Computed values

YNbO4 (space group P21/c), -1.2% uniaxial strain along [001] by revPBE (remark: doubtful: the differences between the cells may be largely numerical noise or rounding) -> me* 0.68 m_e
Sc3YGaN5 (space group Cm) by DFT-PBEsol -> me* 0.27 m_e